We ran phonons alone in r2SCAN, at 300 K on Mg4In3H2 (space group I4/mmm) (spin-orbit: if heavy) and found that its phonon-limited resistivity at 300 K in r2SCAN, with any correction for spin-orbit coupling is 9.48 μΩ cm and its mean free path of electrons at 300 K in r2SCAN, with any correction for spin-orbit coupling is 12.9 nm. When ScWB4 (space group P2/m) (temperature: 600, bands: hse06, doping: 20) is calculated with Boltzmann transport with scattering in proportion to the density of states (r2SCAN's bands fitted to HSE06's, with spin-orbit coupling), the Seebeck coefficient with 10²⁰ electrons per cm³ at 600 K, with scattering in proportion to the density of states is -70 μV/K and the Seebeck coefficient with 10²⁰ holes per cm³ at 600 K, with scattering in proportion to the density of states is -38 μV/K. We ran G0W0@r2SCAN on LuBiSe2 (space group R-3m) and found that its lifetime of electrons at 2 eV by G0W0 is 8.3 fs, its inelastic mean free path of electrons at 2 eV by G0W0 is 4.4 nm, its inelastic mean free path of electrons at 5 eV by G0W0 is 2.2 nm, its lifetime of holes at 2 eV by G0W0 is 13.7 fs and its inelastic mean free path of holes at 2 eV by G0W0 is 4.8 nm. When LuHfRhIr (space group F-43m) is calculated with DFT-LDA, the formation energy is -0.91 eV per atom. We ran r2SCAN meta-GGA on the (100) surface of Ta2TeO8 (space group P21/c) and found that its ionization potential is 6.72 eV. When InAsSe (space group Pnma) is calculated with r2SCAN+rVV10, the computed band gap is 0.91 eV. When Sc8C3S5 (space group R-3m) is calculated with r2SCAN meta-GGA, the shear modulus is 93 GPa and the Young's modulus is 222 GPa. When K2BiNbO6 (space group Fm-3m) is calculated with G0W0@r2SCAN, with spin-orbit coupling where it matters, at 300 K, the density-of-states mass of the electrons by G0W0 is 0.55 mₑ. We ran r2SCAN meta-GGA on TiMo3N4 (space group P-6m2) and found that its computed band gap is 0.00 eV. We ran r2SCAN+U on NiPd(BO3)2 (space group R-3) and found that its shear modulus is 97 GPa and its Young's modulus is 247 GPa. When Li2Ca6Sc4O11 (space group P-3m1) is calculated with r2SCAN meta-GGA, the formation energy is -2.97 eV per atom. When MgBe2S3 (space group I-4m2) (temperature: 300, grain: 20) is calculated with Boltzmann equation in r2SCAN, the mean lattice thermal conductivity at 300 K by the Boltzmann equation in r2SCAN is 34.06 W/(m K), the lattice thermal conductivity in its worst direction at 300 K by the Boltzmann equation in r2SCAN is 22.01 W/(m K), the ratio of the best direction's lattice thermal conductivity to the worst's at 300 K by the Boltzmann equation in r2SCAN is 1.82, the mean width of the phonons, as a share of their frequency, at 300 K by the Boltzmann equation in r2SCAN is 0.62 %, the share of the lattice thermal conductivity that is tunnelling between modes at 300 K by the Boltzmann equation in r2SCAN is 0.35 % and the mean lattice thermal conductivity in r2SCAN at 300 K in grains of 20 nm is 8.8 W/(m K). When the (110) surface of LiVO3 (space group P21/c) is calculated with r2SCAN meta-GGA, the surface energy is 0.37 J/m². We ran r2SCAN meta-GGA on SiB4As3 (space group I-42m) and found that its net magnetic moment is 0.00 μB per atom. When Nb8W6O7 (space group P4/mmm) is calculated with r2SCAN meta-GGA, the formation energy is -1.42 eV per atom. We ran r2SCAN meta-GGA on La4Nd2O9 (space group C2/m) and found that its volume is 16.5 Å³ per atom.